* monoclinic HfZrTi2Se8 (C2/m): MS-PBEl (remark: doubtful: it includes the strain energy of another functional's geometry) E_f -1.22 eV atom⁻¹
* triclinic Co2Sn13 (P-1), Pb substituting for Sn (site 1 of 7), 1 of 26 replaced: HSEsol density of states N(E) averaged over approximately EF ± 0.4 eV 0.317 states/eV per atom
* orthorhombic Ti6Co2NiPd3 (Cmmm): r2SCAN+rVV10 volume per atom 14.0 Å3/atom
* orthorhombic Ti3Fe (Cmcm), neutral Ti vacancy (15-fold site), periodic cell with 24 atoms: SG4 density of states N(E) averaged over approximately EF ± 0.4 eV 1.287 states/eV per atom